{"formula": "GaV₄C₃", "sg": "P6₃/mmc", "case": "dilute P impurity", "xc": "r2SCAN meta-GGA", "solution energy of P on the C site [eV]": 1.83, "C-site substitutional solution enthalpy of P at solute saturation [eV]": 2.87, "misfit volume of substitutional phosphorus on the carbon sublattice [Å3]": 10.1}